compound	space group	case	method	remark	result
(100) orthorhombic RuC₂ surface	Pmmn	film thickness 5.1 Å	DFT (r2SCAN)	doubtful: the cells may differ in a second way, such as a distortion that only some of them made, so their differences needn't come from the stated change	average DOS within approximately ±0.2 eV of the Fermi level 0.587 states/eV per atom
tetragonal trinickel silicide (Ni₃Si)	P4/mmm	neutral silicon vacancy defect (Vac_Si), +2% biaxial (001) strain, 32-atom supercell, Si-rich conditions	DFT (PBEsol)	-	defect formation energy 4.11 eV
trigonal Cd₃SeTe₂	P3m1	neutral tellurium vacancy defect (Vac_Te) (site 4 of 4), 36-atom cell, μi = μi(pure element)	SevenNet-l3i5 (machine-learned potential)	-	defect formation energy 2.38 eV
(100) orthorhombic Ti₂PtNiSi₂ surface	Pmn2₁	film thickness 7.4 Å	DFT-LDA	-	electron work function 4.77 eV
Ga2AlAsSb2	Imm2	-	DFT (PBE)	-	Debye temperature ΘD from the average sound velocity 277.8 K
epsilon-Ag₃Sn	-	zinc at the silver position (Zn_Ag) (site 1 of 2), substitution level 1/24	DFT (PBEsol)	-	substitution energy 0.24 eV
orthorhombic HfWO₅	Pmma	neutral native oxygen interstitial (Oᵢ), 28-atom simulation cell	DFT (r2SCAN)	doubtful	total spin magnetic moment of the cell 0.167 μ_B; largest local spin magnetic moment μ_spin 0.076 μ_B
Mo2SSe3	P3m1	neutral S vacancy, 24-atom cell, from the pure elements	r2SCAN+rVV10	doubtful: it includes the strain energy of another functional's geometry	defect formation energy 3.50 eV
(100) zircon-type yttrium vanadate surface	-	film thickness 3.6 Å	DFT (PBEsol)	-	E_surf 0.65 J m-2
monoclinic FeNi₂Br₆	C2/m	2D slab, layer count 1	rev-vdW-DF2	-	largest local spin magnetic moment μ_spin 3.493 μ_B
ZrO2	P42/nmc	(100) surface, 3.6 Å film	DFT (PBE)	-	average nearest-neighbor distance 1.997 Å; slab thickness between the outermost nuclei 1.893 Å; minimum interatomic distance 1.997 Å
(11-20) rhombohedral RuNiGe₄ surface	R-3m	film thickness 8.1 Å	DFT (PBE)	doubtful: it includes the strain energy of another functional's geometry	E_surf 0.87 J m-2